{"compound": "(0001) surface of β-Si₃N₄ bearing 6.0 NH₂ and 6.0 NH per nm², after 6.0 NH₂ per nm² were replaced by F", "system": "cell area 1.50 nm²", "method": "r2SCAN+rVV10", "mean Bader charge before modification of surface Si bonded to 1 F of the added atoms [e]": 3.22, "post-modification mean Bader charge of surface Si bound to 1 added F [e]": 3.27, "starting mean length of the surviving Si–N back bonds at surface Si to which 1 added F will be bonded [angstrom]": 1.723, "average backbond length to N after the modification for surface Si bound to 1 of the added F (intact backbonds only) [angstrom]": 1.709}
{"compound": "initially bare a-InGaZnO₄ after replacement of 3.4 O/nm² with Cl (2 Cl per O replaced)", "system": "cell area 1.16 nm²", "method": "r2SCAN+rVV10", "remark": "a rebuilt layer, which a real surface needn't reach; one patch of a glass that a learned potential made", "mean Bader charge before modification of surface In bonded to 3 Cl of the added atoms [e]": 1.84, "post-modification mean Bader charge of surface In bound to 3 added Cl [e]": 1.82, "starting mean length of the surviving In–O back bonds at surface In to which 3 added Cl will be bonded [angstrom]": 2.184, "average backbond length to O after the modification for surface In bound to 3 of the added Cl (intact backbonds only) [angstrom]": 2.172}
{"compound": "Cl-adsorbed Si(100) (θ = 13.5 Cl/nm², clean starting surface: p(2×2), buckled dimers)", "system": "cell area 1.18 nm²", "method": "r2SCAN+rVV10", "remark": "a rebuilt layer, which a real surface needn't reach", "mean Bader charge before modification of surface Si bonded to 1 Cl of the added atoms [e]": 0.17, "post-modification mean Bader charge of surface Si bound to 1 added Cl [e]": 0.66, "starting mean length of the surviving Si–Si back bonds at surface Si to which 1 added Cl will be bonded [angstrom]": 2.375, "mean interatomic distance along intact Si–Si back bonds in the modified surface, for surface Si binding 1 added Cl [angstrom]": 2.362}
{"compound": "initially bare Cu(110), after adsorbing 16.7 Cl per nm²", "system": "0.72 nm² cell", "method": "r2SCAN+rVV10", "remark": "a rebuilt layer, which a real surface needn't reach", "mean Bader charge of lifted surface Cu bonded to 3 Cl from the added atoms, before modification [e]": -0.01, "mean Bader charge on the modified surface, lifted Cu bonded to 3 added Cl [e]": 0.64, "⟨d_Cu–Cu⟩ of intact back bonds prior to surface modification (lifted surface Cu bearing 3 added Cl) [angstrom]": 2.458, "Cu–Cu distance following modification, averaged over the intact back bonds of a lifted surface Cu carrying 3 added Cl [angstrom]": 2.643}
{"compound": "hydroxylated monoclinic HfO2(001), with 7.6 bridging OH per nm², after adsorbing 7.6 HCl per nm²", "system": "1.05 nm² cell", "method": "r2SCAN+rVV10", "mean Bader charge before modification of surface O bonded to 1 H of the added atoms [e]": -1.28, "post-modification mean Bader charge of surface O bound to 1 added H [e]": -1.30, "starting mean length of the surviving O–Hf back bonds at surface O to which 1 added H will be bonded [angstrom]": 1.985, "average backbond length to Hf after the modification for surface O bound to 1 of the added H (intact backbonds only) [angstrom]": 2.126}
{"compound": "initially bare NiAl(110), after adsorbing 8.7 O per nm²", "system": "0.92 nm² cell", "method": "r2SCAN+rVV10", "remark": "a rebuilt layer, which a real surface needn't reach; r2SCAN+rVV10's magnetism here may be an artefact", "mean Bader charge before modification of surface Ni bonded to 1 O of the added atoms [e]": -1.81, "post-modification mean Bader charge of surface Ni bound to 1 added O [e]": -0.61, "starting mean length of the surviving Ni–Al back bonds at surface Ni to which 1 added O will be bonded [angstrom]": 2.451, "average backbond length to Al after the modification for surface Ni bound to 1 of the added O (intact backbonds only) [angstrom]": 2.535}
{"compound": "GaN(0001), with OH on three in four of the top Ga atoms and H2O on the rest, after adsorbing 1.9 HF per nm²", "system": "1.05 nm² cell", "method": "r2SCAN+rVV10", "remark": "the polar slab has an unscreened field; the starting surface has a lower form", "mean Bader charge before modification of surface O bonded to 1 H of the added atoms [e]": -1.26, "post-modification mean Bader charge of surface O bound to 1 added H [e]": -1.29}
{"compound": "initially bare monoclinic ZrO2(-111), after adsorbing 6.8 HBr per nm²", "system": "1.33 nm² cell", "method": "r2SCAN+rVV10", "remark": "a rebuilt layer, which a real surface needn't reach", "mean Bader charge before modification of surface O bonded to 1 H of the added atoms [e]": -1.36, "post-modification mean Bader charge of surface O bound to 1 added H [e]": -1.35, "starting mean length of the surviving O–Zr back bonds at surface O to which 1 added H will be bonded [angstrom]": 2.212, "average backbond length to Zr after the modification for surface O bound to 1 of the added H (intact backbonds only) [angstrom]": 2.248}
{"compound": "hydroxylated rutile SnO2(110), with 4.7 terminal OH and 4.7 bridging OH per nm², after replacing 2.3 OH per nm² by F", "system": "cell area 1.29 nm²", "method": "r2SCAN+rVV10", "remark": "sensitive to the slab's thickness", "mean Bader charge before modification of surface Sn bonded to 1 F of the added atoms [e]": 2.60, "post-modification mean Bader charge of surface Sn bound to 1 added F [e]": 2.65, "starting mean length of the surviving Sn–O back bonds at surface Sn to which 1 added F will be bonded [angstrom]": 2.078, "average backbond length to O after the modification for surface Sn bound to 1 of the added F (intact backbonds only) [angstrom]": 2.073}
{"compound": "AlN(0001), with NH2 on three in four of the top Al atoms and NH3 on the rest, after adsorbing 4.0 HF per nm²", "system": "1.00 nm² cell", "method": "r2SCAN+rVV10", "remark": "the polar slab has an unscreened field", "mean Bader charge before modification of surface N bonded to 1 H of the added atoms [e]": -1.53, "post-modification mean Bader charge of surface N bound to 1 added H [e]": -1.43}
{"compound": "H-covered bixbyite In₂O₃(111) (20.3 H/nm², initially bare)", "system": "cell area 1.78 nm²", "method": "r2SCAN+rVV10", "remark": "a rebuilt layer, which a real surface needn't reach; electrons probably enter the slab's conduction band, so it's sensitive to the cell and method", "mean Bader charge of lifted surface O bonded to 2 H from the added atoms, before modification [e]": -1.25, "mean Bader charge on the modified surface, lifted O bonded to 2 added H [e]": -1.24}
{"compound": "rearranged OH-bearing amorphous SiO₂ surface at an adsorbed HF coverage of 1.4 nm⁻²", "system": "cell area 1.45 nm²", "method": "r2SCAN+rVV10", "remark": "a rebuilt layer, which a real surface needn't reach; one patch of a glass that a learned potential made", "mean Bader charge before modification of surface O bonded to 1 H of the added atoms [e]": -1.57, "post-modification mean Bader charge of surface O bound to 1 added H [e]": -1.34, "starting mean length of the surviving O–Si back bonds at surface O to which 1 added H will be bonded [angstrom]": 1.625, "average backbond length to Si after the modification for surface O bound to 1 of the added H (intact backbonds only) [angstrom]": 1.608}
{"compound": "2D MoS₂ (one monolayer thick) after uptake of 11.5 Cl atoms per nm²", "system": "cell area 1.40 nm²", "method": "r2SCAN+rVV10", "remark": "a rebuilt layer, which a real surface needn't reach", "mean Bader charge before modification of surface S bonded to 1 Cl of the added atoms [e]": -0.66, "post-modification mean Bader charge of surface S bound to 1 added Cl [e]": -0.24, "starting mean length of the surviving S–Mo back bonds at surface S to which 1 added Cl will be bonded [angstrom]": 2.403, "average backbond length to Mo after the modification for surface S bound to 1 of the added Cl (intact backbonds only) [angstrom]": 2.387}
{"compound": "hydroxylated β-Ga2O3(010), with 5.8 terminal OH and 5.8 bridging OH per nm², after replacing 2.9 OH per nm² by Cl", "system": "1.37 nm² cell", "method": "r2SCAN+rVV10", "mean Bader charge before modification of surface Ga bonded to 1 Cl of the added atoms [e]": 2.00, "post-modification mean Bader charge of surface Ga bound to 1 added Cl [e]": 1.93, "starting mean length of the surviving Ga–O back bonds at surface Ga to which 1 added Cl will be bonded [angstrom]": 1.939, "average backbond length to O after the modification for surface Ga bound to 1 of the added Cl (intact backbonds only) [angstrom]": 1.933}
{"compound": "initially clean Al(110) after adsorption of 6.7 N atoms per nm²", "system": "cell area 0.90 nm²", "method": "r2SCAN+rVV10", "remark": "a rebuilt layer, which a real surface needn't reach", "mean Bader charge before modification of surface Al bonded to 1 N of the added atoms [e]": 0.04, "post-modification mean Bader charge of surface Al bound to 1 added N [e]": 0.68, "starting mean length of the surviving Al–Al back bonds at surface Al to which 1 added N will be bonded [angstrom]": 2.819, "mean interatomic distance along intact Al–Al back bonds in the modified surface, for surface Al binding 1 added N [angstrom]": 2.841}
{"compound": "initially bare RuAl(110), after adsorbing 16.0 S per nm²", "system": "1.00 nm² cell", "method": "r2SCAN+rVV10", "remark": "a rebuilt layer, which a real surface needn't reach; r2SCAN+rVV10's magnetism here may be an artefact", "mean Bader charge before modification of surface Ru bonded to 2 S of the added atoms [e]": -1.96, "post-modification mean Bader charge of surface Ru bound to 2 added S [e]": -0.84, "starting mean length of the surviving Ru–Al back bonds at surface Ru to which 2 added S will be bonded [angstrom]": 2.574, "average backbond length to Al after the modification for surface Ru bound to 2 of the added S (intact backbonds only) [angstrom]": 2.654}
{"compound": "hydroxylated (0001) surface of α-Al₂O₃, carrying 15.3 bridging OH per nm², with 1.5 HF per nm² adsorbed", "system": "cell area 1.37 nm²", "method": "r2SCAN+rVV10", "remark": "a rebuilt layer, which a real surface needn't reach", "mean Bader charge before modification of surface Al bonded to 1 F of the added atoms [e]": 2.60, "post-modification mean Bader charge of surface Al bound to 1 added F [e]": 2.60, "starting mean length of the surviving Al–O back bonds at surface Al to which 1 added F will be bonded [angstrom]": 1.896, "average backbond length to O after the modification for surface Al bound to 1 of the added F (intact backbonds only) [angstrom]": 1.885}
{"compound": "hydroxylated anatase TiO2(001), with 4.7 terminal OH per nm², after adsorbing 4.7 HCl per nm²", "system": "1.28 nm² cell", "method": "r2SCAN+rVV10", "mean Bader charge before modification of surface O bonded to 1 H of the added atoms [e]": -1.13, "post-modification mean Bader charge of surface O bound to 1 added H [e]": -1.23, "starting mean length of the surviving O–Ti back bonds at surface O to which 1 added H will be bonded [angstrom]": 1.809, "average backbond length to Ti after the modification for surface O bound to 1 of the added H (intact backbonds only) [angstrom]": 2.004}
{"compound": "4H-SiC(0001), with one H on each top Si atom, after adsorbing 6.1 H per nm²", "system": "0.98 nm² cell", "method": "r2SCAN+rVV10", "remark": "a rebuilt layer, which a real surface needn't reach; on the hexagonally stacked one of this polytype's two terraces", "mean Bader charge before modification of surface C bonded to 1 H of the added atoms [e]": -2.89, "post-modification mean Bader charge of surface C bound to 1 added H [e]": -2.20, "starting mean length of the surviving C–Si back bonds at surface C to which 1 added H will be bonded [angstrom]": 1.883, "average backbond length to Si after the modification for surface C bound to 1 of the added H (intact backbonds only) [angstrom]": 1.869}
{"compound": "initially bare InP(110), after adsorbing 5.4 F per nm²", "system": "1.47 nm² cell", "method": "r2SCAN+rVV10", "remark": "a rebuilt layer, which a real surface needn't reach", "mean Bader charge before modification of surface In bonded to 2 F of the added atoms [e]": 0.90, "post-modification mean Bader charge of surface In bound to 2 added F [e]": 1.30, "starting mean length of the surviving In–P back bonds at surface In to which 2 added F will be bonded [angstrom]": 2.544, "average backbond length to P after the modification for surface In bound to 2 of the added F (intact backbonds only) [angstrom]": 2.515}
{"compound": "Si0.5Ge0.5(100), with OH on each dimer's Si and H on its Ge, on alternate sides of the row, after replacing 3.3 OH per nm² by F", "system": "cell area 1.23 nm²", "method": "r2SCAN+rVV10", "remark": "one random arrangement of the alloy", "mean Bader charge before modification of surface Si bonded to 1 F of the added atoms [e]": 1.08, "post-modification mean Bader charge of surface Si bound to 1 added F [e]": 1.03, "bond distance before modification, averaged over the intact back bonds to the Ge and Si neighbors of surface Si that goes on to bind 1 added F [angstrom]": 2.403, "avg. length of intact Si–Ge/Si–Si back bonds, after modification, surface Si with 1 added F [angstrom]": 2.399}
{"compound": "initially bare α-MoO3(010), after adsorbing 10.8 HF per nm²", "system": "1.29 nm² cell", "method": "r2SCAN+rVV10", "remark": "a rebuilt layer, which a real surface needn't reach; the slab may be too thin", "mean Bader charge of lifted surface Mo bonded to 3 F from the added atoms, before modification [e]": 2.80, "mean Bader charge on the modified surface, lifted Mo bonded to 3 added F [e]": 2.99}
{"compound": "initially clean Mo(110) after adsorption of 1.2 S atoms per nm²", "system": "cell area 0.84 nm²", "method": "r2SCAN+rVV10", "mean Bader charge before modification of surface Mo bonded to 1 S of the added atoms [e]": -0.07, "post-modification mean Bader charge of surface Mo bound to 1 added S [e]": 0.15, "starting mean length of the surviving Mo–Mo back bonds at surface Mo to which 1 added S will be bonded [angstrom]": 2.695, "mean interatomic distance along intact Mo–Mo back bonds in the modified surface, for surface Mo binding 1 added S [angstrom]": 2.716}
{"compound": "reconstructed fluorinated wurtzite ZnO(10-10) surface bearing F, after replacement of 0.7 O atoms per nm² with 2 F each", "system": "cell area 1.34 nm²", "method": "r2SCAN+rVV10", "remark": "a rebuilt layer, which a real surface needn't reach", "mean Bader charge before modification of surface Zn bonded to 1 F of the added atoms [e]": 1.35, "post-modification mean Bader charge of surface Zn bound to 1 added F [e]": 1.40, "mean bond length before surface modification of the Zn–F and Zn–O backbonds that stay unbroken (surface Zn that binds 1 of the added F atoms) [angstrom]": 2.017, "mean bond distance ⟨r⟩ after surface treatment for the surviving backbonds to F and O of a surface Zn atom with 1 newly attached F [angstrom]": 2.019}
{"compound": "F-adsorbed Ge(100) (θ = 1.6 F/nm², clean starting surface: p(2×2), buckled dimers)", "system": "cell area 1.28 nm²", "method": "r2SCAN+rVV10", "mean Bader charge before modification of surface Ge bonded to 1 F of the added atoms [e]": 0.07, "post-modification mean Bader charge of surface Ge bound to 1 added F [e]": 0.67, "starting mean length of the surviving Ge–Ge back bonds at surface Ge to which 1 added F will be bonded [angstrom]": 2.500, "mean interatomic distance along intact Ge–Ge back bonds in the modified surface, for surface Ge binding 1 added F [angstrom]": 2.482}
{"compound": "initially clean Ru(0001) after adsorption of 4.0 N atoms per nm²", "system": "cell area 0.76 nm²", "method": "r2SCAN+rVV10", "mean Bader charge before modification of surface Ru bonded to 1 N of the added atoms [e]": -0.06, "post-modification mean Bader charge of surface Ru bound to 1 added N [e]": 0.25, "starting mean length of the surviving Ru–Ru back bonds at surface Ru to which 1 added N will be bonded [angstrom]": 2.656, "mean interatomic distance along intact Ru–Ru back bonds in the modified surface, for surface Ru binding 1 added N [angstrom]": 2.673}